DFT results

With PBEsol+DMFT, we obtain for tetragonal Ni2MnAs in P4/mmm (-2.4% equibiaxial strain in (001), other strain components zero) a largest persistent d-electron local moment in the paramagnet of 2.594 μ_B and a largest instantaneous d-shell magnetic moment of 2.990 μ_B. Calculations on triclinic Si4AsN3O2 in P1 (ordered, space group P1, 46% unlike pairs) with HSE yield a density of 3.224 g/cc and a nearest-neighbor distance averaged over all atoms of 1.729 Å. With vdW-DF-cx, we obtain for ScOs2 in Fd-3m a DOS within ~0.2 eV of EF of 0.984 states/eV per atom. Calculations on SrAu2SnSe4 in I222 with GGA-PBEsol (remark: doubtful) yield an average electron effective mass of 0.46 m_e. Calculations on cubic double perovskite ZnUBa2O6 ((001) plane strained biaxially by +4.5%) with r²SCAN yield a lowest q = 0 optical phonon frequency ν_opt (minus sign if imaginary) of -76.14 cm⁻¹, an average high-frequency dielectric constant of 4.405 and an orientationally averaged refractive index in the long-wavelength limit of 2.099. With DFT-LDA, we obtain for trigonal Zn6TeS5 in P31m a volume per atom of 20.3 Å3/atom. With B1WC, we obtain for cubic RuMg2H6 in Fm-3m (-1% uniaxial deformation along [111]) a computed direct gap Eg,dir of 4.415 eV. With MACE-MPA-0 (machine-learned potential), we obtain for AcCd2BiO6 in R3 a volume per atom of 15.9 Å3/atom.